{"formula": "Li-Rh-Hg compound Li3RhHg4", "sg": "#229", "xc": "r2SCAN", "density [g/cm³]": 11.33, "energy above competing phases [meV/atom]": 7, "cohesive energy [eV/atom]": 1.79, "states at Fermi level [per eV per atom]": 0.46}